P impurity in the Σ5 (001) twist GB of fcc Cu, 0.64 nm² per solute atom / PBEsol (remark: the same calculation in r2SCAN missed its lab check) / min E$_{seg}$ vs. substitutional solute in bulk Cu (E$_{seg}$ < 0: segregation favored) -0.47 eV